tetragonal Pb$_{15}$GdPS$_{15}$ in I4mm | r²SCAN+rVV10 (remark: the magnetic order is undecided) | total magnetic moment per atom 0.2 μ_B/atom
orthorhombic Nb$_2$ZnN in Cmcm | r²SCAN | total magnetic moment per atom 0.0 μ_B/atom
cubic Mg$_7$Ta$_6$O$_{15}$ in Pm$\bar{3}$n | r²SCAN | total magnetic moment per atom 0.0 μ_B/atom
tetragonal KTaTeO$_6$ in P4$_1$ | HSE06 | total magnetic moment per atom 0.0 μ_B/atom
BeSc2CO2 in P63mc | r²SCAN | total magnetic moment per atom 0.0 μ_B/atom
monoclinic CuV$_2$O$_6$ in P2$_1$/c | HSE06 (remark: the magnetic order is undecided) | total magnetic moment per atom 0.1 μ_B/atom
orthorhombic AgCuGaAlS$_4$ in P222$_1$ | r²SCAN+rVV10 | total magnetic moment per atom 0.0 μ_B/atom
Pd2CuB in Pnma | r²SCAN | total magnetic moment per atom 0.0 μ_B/atom
triclinic TlSr$_2$ScV$_2$O$_{10}$ in P$\bar{1}$ | B3LYP | total magnetic moment per atom 0.0 μ_B/atom
C15 ScAl$_2$ | r²SCAN | total magnetic moment per atom 0.0 μ_B/atom
CsCl-type LaAs | r²SCAN+rVV10 | total magnetic moment per atom 0.0 μ_B/atom
orthorhombic PbO$_2$ in Pnnm | r²SCAN | total magnetic moment per atom 0.0 μ_B/atom
orthorhombic HfTcSi$_2$ in Pbam | r²SCAN | total magnetic moment per atom 0.0 μ_B/atom
monoclinic Li$_5$Mo$_7$N$_{12}$ in C2/m | r²SCAN (remark: the magnetic order is undecided) | total magnetic moment per atom 0.0 μ_B/atom
orthorhombic Ba$_6$ZnSnO$_2$ in Amm2 | r²SCAN | total magnetic moment per atom 0.0 μ_B/atom
orthorhombic K$_2$ZnSi in Cmcm | r²SCAN | total magnetic moment per atom 0.0 μ_B/atom
RbSrCl3 in R-3 | r²SCAN+rVV10 | total magnetic moment per atom 0.0 μ_B/atom
hexagonal PdAuAl in P$\bar{6}$2m | r²SCAN+rVV10 | total magnetic moment per atom 0.0 μ_B/atom
orthorhombic HgTiTeO$_6$ in Pna2$_1$ | r²SCAN | total magnetic moment per atom 0.0 μ_B/atom
tetragonal SrCu$_2$GeSe$_4$ in I$\bar{4}$2m | r²SCANh | total magnetic moment per atom 0.0 μ_B/atom
rhombohedral ordered GaSe$_{0.5}$S$_{0.5}$ in R3m | HSE06+D3 | total magnetic moment per atom 0.0 μ_B/atom
tetragonal ordered CdSe$_{0.5}$S$_{0.5}$ in I4$_1$/amd | r²SCAN+rVV10 | total magnetic moment per atom 0.0 μ_B/atom
triclinic Li$_3$InV$_2$O$_8$ in P1 | r²SCAN | total magnetic moment per atom 0.0 μ_B/atom
tetragonal Y$_{10}$Rh$_3$Pd$_{27}$ in I4/m | r²SCAN (remark: the magnetic order is undecided) | total magnetic moment per atom 0.1 μ_B/atom